Simulation summary

With r²SCAN+rVV10, we obtain for a single adatom of Zr at a step of type A (square microfacet) on Pt(111) (remark: this method missed its lab check on metal adatoms; the adatom is metastable, as it's lower once it enters or rearranges the surface; the slab's magnetism may be an artefact) an adsorption energy at the step's foot, from the free atom (negative if bound) of -9.364 eV.
Calculations on a single Pd adatom at a close-packed step on vicinal Rh(100) with RPBE (remark: the same calculation in r2SCAN+rVV10 missed its lab check on metal adatoms) yield an adsorption energy at the step's foot, from the free atom (negative if bound) of -3.360 eV.
With PBEsol, we obtain for a single Ir adatom at a B step (with a triangular microfacet) of Hf(0001) (remark: the same calculation in r2SCAN+rVV10 missed its lab check on metal adatoms; the adatom is metastable, as it's lower once it enters or rearranges the surface) an adsorption energy at the step's foot, from the free atom (negative if bound) of -9.854 eV.
With RPBE, we obtain for a single Ag adatom at a close-packed step on vicinal Al(100) (remark: the same calculation in r2SCAN+rVV10 missed its lab check on metal adatoms) an adsorption energy at the step's foot, from the free atom (negative if bound) of -2.227 eV.
With PBEsol, we obtain for a single adatom of Ta at a step of type A (square microfacet) on Os(0001) (remark: the same calculation in r2SCAN+rVV10 missed its lab check on metal adatoms) an adsorption energy at the step's foot, from the free atom (negative if bound) of -10.054 eV.
With RPBE, we obtain for a single adatom of W at a step of type A (square microfacet) on Cu(111) (remark: the same calculation in r2SCAN+rVV10 missed its lab check on metal adatoms; the adatom is metastable, as it's lower once it enters or rearranges the surface) an adsorption energy at the step's foot, from the free atom (negative if bound) of -3.670 eV.
With PBEsol, we obtain for a single Mo adatom at a close-packed step on vicinal V(110) (remark: the same calculation in r2SCAN+rVV10 missed its lab check on metal adatoms; the adatom is metastable, as it's lower once it enters or rearranges the surface) an adsorption energy at the step's foot, from the free atom (negative if bound) of -6.806 eV.
Calculations on a single adatom of Zn at a step of type A (square microfacet) on Re(0001) with RPBE (remark: the same calculation in r2SCAN+rVV10 missed its lab check on metal adatoms) yield an adsorption energy at the step's foot, from the free atom (negative if bound) of -1.598 eV.